Computed values

| formula | space group | case | functional | theoretical bandgap energy [eV] |
|---|---|---|---|---|
| Cd4ZnSTe4 | R3m | (11-20) surface, 6.6 Å film | HSE | 2.31 |
| ordered PbSnS1.5Te0.5 | P-1 | - | HISS | 0.46 |
| TiHg(110) slab | P4/mmm | 12.7 Å film | HSE | 0.00 |
| VWGeSi3(110) slab | P4mm | 4.5 Å film | HSE | 0.00 |